{"compound": "8H-SiC", "measured": "SiC (alpha, wurtzite, P63mc): electron mass 0.6 m_e (300 K)", "method": "r²SCAN", "effective mass of electrons [mₑ]": 0.37}
{"compound": "2H-SrNiO3", "system": "P = 3 GPa", "method": "PBEsol", "effective mass of electrons [mₑ]": 1.17}
{"compound": "HgMoO4", "space_group": "P2/c", "method": "MS-PBEl", "effective mass of electrons [mₑ]": 0.83}
{"compound": "Sr2AsI", "space_group": "R-3m, #166", "method": "HISS", "effective mass of electrons [mₑ]": 0.40}
{"compound": "KCdGeO3F", "space_group": "P-6m2, #187", "system": "with the lattice vectors of KSrGeO3F", "method": "LAK", "effective mass of electrons [mₑ]": 0.31}
{"compound": "yttrium scandium copper oxide (YScCu2O4)", "space_group": "P-3m1, #164", "system": "(0001) in-plane biaxial strain of -1.2%", "method": "TASK", "effective mass of electrons [mₑ]": 0.98}
{"compound": "NaMgAsO4", "space_group": "I-4, #82", "method": "HSE06", "effective mass of electrons [mₑ]": 0.48}
{"compound": "AlAsO4", "space_group": "C2221, #20", "system": "-3% biaxial (001) strain at constant perpendicular cell length", "method": "PBEsol", "effective mass of electrons [mₑ]": 0.53}
{"compound": "ordered Sr0.5Ca0.5Cu2O2", "space_group": "I-4m2, #119", "system": "+6.75% [100]/[001] shear strain", "method": "LDA", "remark": "doubtful: the cells may differ in a second way, such as a distortion that only some of them made, so their differences needn't come from the stated change", "effective mass of electrons [mₑ]": 0.45}
{"compound": "Ga7PAs6", "space_group": "R3m, #160", "method": "r²SCAN+rVV10", "effective mass of electrons [mₑ]": 0.07}
{"compound": "Ca2BiSbO6", "space_group": "R-3, #148", "method": "r²SCAN", "effective mass of electrons [mₑ]": 0.59}
{"compound": "TiSHCl", "space_group": "R3m", "system": "-1.6% biaxial strain in the (0001) plane", "method": "TM", "effective mass of electrons [mₑ]": 1.39}
{"compound": "MgCu2SiS4", "space_group": "Pmn21", "system": "+0.5% biaxial strain in the (001) plane", "method": "PBEsol", "effective mass of electrons [mₑ]": 0.23}
{"compound": "CsPuCO5", "space_group": "P63/mmc", "method": "r²SCAN", "remark": "doubtful", "effective mass of electrons [mₑ]": 9.02}
{"compound": "KNiO6I", "space_group": "P312", "system": "+1.2% uniaxial strain along [0001]", "method": "r²SCAN", "remark": "doubtful", "effective mass of electrons [mₑ]": 4.00}
{"compound": "CClN", "space_group": "Pmmn", "system": "at 3 GPa", "method": "LDA", "effective mass of electrons [mₑ]": 0.74}
{"compound": "BeCu2SiS4", "space_group": "Aem2", "method": "PBEsol", "effective mass of electrons [mₑ]": 0.46}
{"compound": "zinc tin selenide (Zn2SnSe4)", "space_group": "I-42m, #121", "method": "MS1", "effective mass of electrons [mₑ]": 0.18}
{"compound": "C9H8BrNTe", "space_group": "P-1, #2", "method": "r²SCAN+D3(BJ)", "effective mass of electrons [mₑ]": 1.64}
{"compound": "RbCuF6", "space_group": "R-3", "method": "HSE06", "remark": "doubtful: two programs disagree under PBEsol", "effective mass of electrons [mₑ]": 4.39}
{"compound": "TlInB2O6", "space_group": "R-3", "system": "-3% biaxial strain in the (11-20) plane", "method": "r²SCAN", "effective mass of electrons [mₑ]": 0.48}
{"compound": "Cs2CdSbH", "space_group": "P21/m", "method": "r²SCAN", "effective mass of electrons [mₑ]": 0.37}
{"compound": "Pb3Ge5Se2Te6", "space_group": "Cm, #8", "system": "uniaxial strain ∥ [100]: -1%", "method": "r²SCAN", "effective mass of electrons [mₑ]": 0.43}
{"compound": "C6H22Br4N2Sn", "space_group": "P-1", "system": "at 3 GPa", "method": "r²SCAN+D3(BJ)", "effective mass of electrons [mₑ]": 1.08}
{"compound": "Cs2HI", "space_group": "P4/mbm", "system": "+1% biaxial strain in the (001) plane", "method": "r²SCAN", "effective mass of electrons [mₑ]": 0.67}
{"compound": "Mg2GeO4", "space_group": "C2/m, #12", "method": "TPSS", "effective mass of electrons [mₑ]": 0.31}
{"compound": "Li2NaTaSe2S2", "space_group": "Fmm2, #42", "method": "PBEsol", "effective mass of electrons [mₑ]": 0.96}
{"compound": "calcium zirconium oxide (CaZrO3)", "space_group": "Cmcm, #63", "method": "mBJ", "effective mass of electrons [mₑ]": 0.77}
{"compound": "strontium magnesium selenide (Sr2MgSe3)", "space_group": "P-3m1, #164", "system": "with the lattice vectors of Sr2MgS3", "method": "PBEsol", "effective mass of electrons [mₑ]": 0.34}
{"compound": "SnGeSe2", "space_group": "Pm", "system": "-1.5% uniaxial strain along [010]", "method": "LDA", "effective mass of electrons [mₑ]": 0.34}
{"compound": "strontium aluminum oxide (SrAl2O4)", "space_group": "P21, #4", "system": "(100) in-plane biaxial strain of -1%", "method": "r²SCAN", "effective mass of electrons [mₑ]": 0.43}
{"compound": "Mg2ZnS2Se", "space_group": "I4mm, #107", "method": "r²SCAN", "effective mass of electrons [mₑ]": 0.44}